Within PBEsol, trigonal Nb2FePb3O9 in No. 164 is found to have a formation energy from the elements of -1.88 eV per atom. Within PET-OMat-S (machine-learned potential), perovskite TaKO3 (+1.5% uniaxial strain along [110]) is found to have a ΔE vs. the undeformed cell of 2.465 meV/atom and a uniaxial stress (+ tensile, − compressive) of 4.023 GPa. Within WC, tetragonal CuBS2 in No. 122 (+1.5% biaxial strain in the (100) plane) is found to have a ΔE vs. the undeformed cell of 3.267 meV/atom and an average in-plane stress (σxx + σyy)/2 (tensile > 0) of 2.650 GPa. Within GFN1-xTB (tight binding), InGaN2 in R3m is found to have an atomic volume of 14.9 Å³/atom.